DFT results

1. CaPd4As2 (P42/mnm): r2SCAN E_f -0.71 eV/atom
2. BiHfSbO4S (P21/c): r2SCAN+rVV10 E_f -2.09 eV/atom
3. TeSeO4 (Pnma): HSE06 E_f -0.80 eV/atom
4. Cs2MgSb (R3m): r2SCAN E_f -0.45 eV/atom
5. CaO2 (calcium peroxide) (P3121): r2SCAN+rVV10 E_f -2.21 eV/atom [experiment: CaO2 (CaC2 type, I4/mmm): formation enthalpy -157.5 kcal/mol (298 K)]
6. La2SF4 (R-3m): r2SCAN+rVV10 E_f -4.12 eV/atom
7. LaP (lanthanum phosphide) (P63/mmc): r2SCAN E_f -1.78 eV/atom [experiment: LaP (NaCl type, Fm-3m): formation enthalpy -72.2 kcal/mol, or -1.57 eV/atom]
8. Cs3AgZnGaSb3 (P-62c): HSE06+D3 E_f -0.41 eV/atom
9. NaCdBS3 (Cc): r2SCAN E_f -0.85 eV/atom
10. Bi7Pt10O24 (P1): r2SCAN E_f -0.88 eV/atom
11. Mg3Ta4ReAu4 (P4/mmm): r2SCAN E_f -0.37 eV/atom
12. Y3CH (C2/m): r2SCAN E_f -0.38 eV/atom
13. CaLaTiWO6 (Pc): r2SCAN+U E_f -3.12 eV/atom
14. CsPt2As3 (R-3m): r2SCAN E_f -0.38 eV/atom
15. La3BiThO4Te (P4/nmm): HSE06 E_f -3.00 eV/atom
16. ScWMoB6 (R3m): r2SCAN E_f -0.62 eV/atom